Simulation summary

CuPd₂F₆ (P2₁/c), (10-1) facet by r²SCAN+rVV10 (remark: perhaps lowered by a distortion) => surface energy γ 1.07 J m⁻²
NaY₃Fe₄Sn₁₂ (Pm-3n), (110) facet by DFT-r2SCAN => surface energy γ 0.67 J m⁻²
ordered Hg₀.₂Zn₀.₈Se (P2₁), (101) facet by r²SCAN+rVV10 => surface energy γ 0.45 J m⁻²
Cs6O(NO3)(N3)3 (R-3c), (02-21) surface by r²SCAN+rVV10 (remark: perhaps lowered by a distortion) => surface energy γ 0.19 J m⁻²